Simulation summary

SrAg₂S₂ in P-3m1 by PET-OMAD-S (machine-learned potential) => lowest q = 0 optical phonon frequency ν_opt (minus sign if imaginary) 65.22 cm-1
Ag₂ZnSiSTe₃ in Cm by PET-MAD-S 1.6 (machine-learned potential) => G_VRH 17.30 GPa, Young's modulus (Voigt–Reuss–Hill average) 46.34 GPa, Poisson's ratio (Hill) 0.340, longitudinal sound velocity vl (polycrystalline) 3.600 km s⁻¹, polycrystalline transverse sound velocity 1.775 km s⁻¹, Debye temperature from elastic wave velocities 196.8 K
TiTa₂NbS₈ in P2/m, shear strain of +3.6% between the [100] and [001] directions by r2SCAN+D3(BJ) => density of states N(E) averaged over approximately EF ± 0.4 eV 0.471 states/eV per atom, strain energy 1.392 meV/atom, τ 0.640 GPa
β-RbCuC₂ by PBEsol => C33 331.4 GPa, C44 1.56 GPa, Poisson's ratio (Hill) 0.296
Rb₂CsYF₆ in Fm-3m by r2SCAN (remark: doubtful: two programs disagree under PBEsol) => median photon energy hν for optical transitions 14.29 eV
zinc diphosphide (ZnP₂) in R3m by HSE06 => density of states N(E) averaged over approximately EF ± 0.2 eV 0.267 states/eV per atom, mean carrier speed at the Fermi energy 11.02 10⁵ m/s
wurtzite GeC in P63mc by GAM => volume 12 Å³/atom
Au₃Ag in I4/mmm by r2SCAN => bulk modulus 140 GPa